DFT results

At the r2SCAN meta-GGA level, a Na_Hf center in cubic HfN in Fm3̄m, cubic (remark: not checked against measurements) shows a defect formation energy of dissolved Na, chemical potentials fixed by bulk Na and bulk Hf of 1.01 eV. At the optB86b-vdW on r2SCAN geometries level, a La_Sc center in cubic Al₃Sc in Pm3̄m, cubic (rich conditions defined by equilibrium with the elemental solids or by vacancy formation energies falling to zero, other intermetallic or compound phases disregarded) (remark: not checked against measurements) shows an E_sol(La), Al-rich, μ_La = E_bulk(La) of -0.73 eV and an E_sol(La), Sc-rich, μ_La = E_bulk(La) of 1.19 eV. According to r2SCAN meta-GGA, Ru interstitial in a-LaAlO₃ (q = +1, midgap Fermi level, mean over the most stable site in each supercell) (remark: not checked against measurements; a learned potential made the glass) has an incorporation energy with respect to bulk Ru of 2.80 eV and an E_sol (ref. free Ru atom) of -3.48 eV. According to RPBE on r2SCAN geometries, a Co_C center in trigonal Ta₂C in P3̄m1, trigonal (rich conditions defined by equilibrium with the elemental solids or by vacancy formation energies falling to zero, other intermetallic or compound phases disregarded) (remark: not checked against measurements) has an E_sol(Co), Ta-rich, μ_Co = E_bulk(Co) of 3.69 eV and an E_sol(Co), C-rich, μ_Co = E_bulk(Co) of 5.67 eV. According to optB86b-vdW on r2SCAN geometries, Mg on Al's site in TiAl3 in I4/mmm (the lowest of the inequivalent sites) (remark: not checked against measurements) has a defect formation energy of dissolved Mg, chemical potentials fixed by bulk Mg and bulk Al of 0.98 eV. At the optB86b-vdW on r2SCAN geometries level, Ti on W's site in WSi2 in I4/mmm (remark: not checked against measurements; may not be converged with the cell's size) shows a defect formation energy of dissolved Ti, chemical potentials fixed by bulk Ti and bulk W of -0.46 eV. At the r2SCAN meta-GGA level, a Ni_Si center in orthorhombic TiSi₂ in Fddd, orthorhombic (rich conditions defined by equilibrium with the elemental solids or by vacancy formation energies falling to zero, other intermetallic or compound phases disregarded) (remark: not checked against measurements) shows an E_sol(Ni), Ti-rich, μ_Ni = E_bulk(Ni) of 0.38 eV and an E_sol(Ni), Si-rich, μ_Ni = E_bulk(Ni) of 1.18 eV. At the r2SCAN meta-GGA level, a Hᵢ center in orthorhombic Mo₂C in Pbcn, orthorhombic (lowest-energy site, H coordinated by 6 Mo and 2 C, relative to gas-phase H₂) (remark: not checked against measurements) shows a solution energy without ZPE correction of 0.20 eV and a heat of solution with zero-point correction of 0.20 eV.